Calculations on Al$_{3}$GaIn$_{2}$Sb$_{6}$ (space group P-4m2, tetragonal) with DFT-PBEsol yield a mean atomic volume of 30.8 Å^3/atom.

With r2SCAN+rVV10, we obtain for SnAlV$_{3}$Nb$_{3}$ (space group R3, rhombohedral) a mean atomic volume of 16.3 Å^3/atom.